Simulation summary

compound & symmetry & system & experiment & method & remark & result \\
\hline
BiZnPTe & R-3m & - & - & vdW-DF-C09 & doubtful & effective mass of electrons 0.24 m_e \\
PdNiSn$_4$ & P4/mmm & uniaxially strained by +2.25% along [001] & - & rSCAN & - & DOS within ~0.2 eV of E$_F$ 0.394 states/eV per atom \\
CoMn$_2$Ni$_6$ & C2/m & with the lattice vectors of CoPd$_2$Ni$_6$ & - & r²SCAN & - & magnetic moment 1.4 μB per atom \\
Zn$_4$Hg$_3$Se$_3$Te$_4$ & R3m & under biaxial strain of -1% in the (0001) plane & - & r²SCAN & - & strain energy 1.573 meV/atom; ⟨σ$_∥$⟩ (tension positive) -0.845 GPa \\
Rn & P6$_3$/mmc & - & - & rVV10 & - & calculated lowest direct band-gap energy E$_{dir}$ 4.311 eV \\
Ga$_6$N$_2$P$_3$Sb & Pm & - & - & OFR2 & doubtful: it includes the strain energy of another functional's geometry & formation energy per atom -0.2 eV atom⁻¹ \\
Zr$_2$AlO$_5$ & Cmcm & - & - & MACE-MPA-0 (machine-learned potential) & - & wavenumber of the lowest-lying optical phonon at the Brillouin zone centre (negative if imaginary) 29.09 1/cm \\
MoIr$_2$Co & Cmcm & under biaxial strain of +0.75% in the (001) plane & - & r²SCAN & - & a-axis lattice constant 5.452 Å; b-axis length 9.379 Å; lattice constant c 4.260 Å; theoretical density 16.45 g cm⁻³; mean nearest-neighbour (NN) spacing 2.619 Å; shortest center-to-vertex distance in the Co coordination polyhedron 2.614 Å \\
Fe$_6$PtPdNi$_2$ & P4mm & - & - & GGA-PBEsol & - & formation energy per atom 0.0 eV atom⁻¹ \\
chromium selenide bromide & C2/m & 120° spin spiral & - & GGA-PBEsol & - & magnetic moment 0.0 μB per atom \\
MgO & R3m & - & MgO (Fm-3m): band gap 7.77 eV & r²SCAN & - & calculated lowest direct band-gap energy E$_{dir}$ 4.299 eV \\
NaTbSe$_2$ & R$\bar{3}$m & - & - & HSE & - & largest local spin magnetic moment μ$_{spin}$ 5.893 Bohr magnetons \\
ordered Hg$_{0.6}$Zn$_{0.4}$S & R3m & - & - & Stillinger-Weber (force field) & - & V/N 23 Å^3/atom \\
anatase titanium dioxide & - & +3.38% shear deformation between [001] and [100] & unstrained TiO2 (anatase, I41/amd): hole mass 0.8 m_e (298 K) & GFN1-xTB (tight binding) & doubtful & harmonic mean of the directional hole effective masses 1.263 m_e \\
Mn$_3$FeB$_3$C & Pm & - & - & HISS & - & calculated bandgap 0.0 eV \\
TiTaMo$_4$ & F$\bar{4}$3m & - & - & RPA@r2SCAN & - & formation energy per atom 0.0 eV atom⁻¹ \\